(10-10) Re2N surface (space group P63/mmc), slab thickness = 7.4 Å by DFT-PBEsol => average nearest-neighbor distance ⟨d_NN⟩ 2.112 Å, film thickness measured between the outermost atomic centers 5.510 Å, shortest nearest-neighbor distance 2.097 Å
zinc-blende GaP (space group F-43m), neutral Ga vacancy, 32-atom cell by revPBE (remark: doubtful: the moment doesn't fit the electron count, so bands are partly filled on this k-mesh) => M_tot per cell 1.884 μ_B, maximum atom-resolved spin moment 0.334 μ_B
niobium nitride (NbN) (space group I41md), titanium substituting for niobium, 1 of 18 replaced by rev-vdW-DF2 => computed largest gap near E_F 0.325 eV, computed energy separation between the highest filled and lowest empty states 0.000 eV; vs experiment: undoped NbN (phase not stated): band gap = 0 eV (a metal, no gap)
CaMg2As2 (space group P-3m1), Sn substituting for As, 1 in 12 by DFT-PBEsol => a 4.366 Å, c lattice constant 7.079 Å, ⟨d⟩ from the doped site to its 7 NNs 2.928 Å, relative change in volume per atom 1.859 %